Calculated properties

solid C7H20BNOSi (SMILES [BH3-][N+]1([Si](C)(C)C)CCOCC1), molecular crystal, sp. gr. P21/c, Z(primitive) = 4 by rev-vdW-DF2 => density ρ 1.101 g/cm³, unique-axis cell parameter 11.517 angstrom, wavenumber of the lowest-lying optical phonon at the Brillouin zone center 30 1/cm